First-principles data

r²SCAN gives TiSi3C4 [Pmm2] ((001)-plane biaxial strain: -0.5%) a longest Ti–X distance (X = first-shell neighbor) of 2.032 Å and an ε_zz (z normal to the (001) plane) of 0.432 %. r²SCAN gives AlGa3TiO8 [Cm] (at a pressure of 5 GPa) a longest Ti–X distance (X = first-shell neighbor) of 1.976 Å and a (V − V_0)/V_0 of -2.950 %. r²SCAN gives C54 TiSi2 [Fddd] (+0.8% biaxial strain in the (100) plane) a longest Ti–X distance (X = first-shell neighbor) of 2.803 Å and an ε_zz (z normal to the (100) plane) of -0.251 %. GGA-PBEsol gives Cs2TiF4Cl2 [C2/m] (at 1 GPa) a longest Ti–X distance (X = first-shell neighbor) of 1.857 Å and a (V − V_0)/V_0 of -17.69 %. r²SCAN gives Ti3MoIr2 [Cmmm] a longest Ti–X distance (X = first-shell neighbor) of 2.705 Å. r²SCAN gives Ti4Co7Ni [P2/m] (at a pressure of 5 GPa) a longest Ti–X distance (X = first-shell neighbor) of 2.844 Å and a (V − V_0)/V_0 of -2.104 %. r²SCAN predicts that B19 TiAu martensite ((100)-plane biaxial strain: -1%) has a longest Ti–X distance (X = first-shell neighbor) of 2.932 Å and an ε_zz (z normal to the (100) plane) of 0.677 %.